Task: estimate the rev-vdW-DF2 result for the reaction MoCp(CO)2(NO)* → MoCp(CO)(NO)* + CO* on Mo(110) precovered with 6.8 O per nm² (cell cross-section 1.75 nm^2) (remark: the barrier may be too high, as the path starts above the reactants' lowest state).
Answer: transition-state Mo–C bond length for the bond being broken 2.78 angstrom, ν‡ (magnitude of the imaginary frequency, fixed slab) 132 cm-1, q<sub>ads</sub>(TS), net Bader charge -2.80 e and ZPE(TS) − ZPE(reactant state) -0.06 eV